Computed values

## Au1 Fe2 Pt1 (Pmmm, No. 47)
r²SCAN results
magnetisation: 1.35 T
spin polarisation at Fermi level: -55 %

## F6 K4 Mn1 (R-3c, No. 167)
r2SCAN+U shifted to the HSE06 gap results
refractive index at long wavelengths: 1.42
electronic permittivity: 2.03
refractive index at 589 nm: 1.43
birefringence at long wavelengths: 0.006
birefringence at 589 nm: 0.006
Abbe number: 88